1. gaseous ScH(iPr)2⁺, doublet, cation of: hydridodiisopropylscandium: ωB97X-D3(BJ) Sc partial atomic charge (Hirshfeld) 0.55 e, Hirshfeld partial charge on the terminal hydrogen bound to the central scandium -0.21 e, least positive Hirshfeld charge on one isopropyl ligand 0.14 e, most positive Hirshfeld charge on one isopropyl ligand 0.53 e, integrated spin density on the Sc atom (Hirshfeld partitioning) 0.13, Hirshfeld spin population ρ_spin of the single-atom H substituent on the central Sc 0.00
2. gaseous ScCl3(NMe3)⁺, doublet, in loosely held pieces, cation of: trichloro(trimethylamine)scandium: ωB97X-D3(BJ) Sc partial atomic charge (Hirshfeld) 0.72 e, Hirshfeld atomic charge of each Cl -0.21 e, integrated spin density on the Sc atom (Hirshfeld partitioning) 0.00, Hirshfeld atomic spin population of each Cl 0.00
3. gaseous Sc(NHMe)3, name: tris(methylamido)scandium: ωB97X-D3(BJ) Sc partial atomic charge (Hirshfeld) 0.71 e, Hirshfeld charge on each methylamido ligand -0.24 e